Computed values

Crystal	Space group	Case	Functional	Ionization potential [eV]
ScIrO4	P21/c	(100) surface	r²SCAN	5.45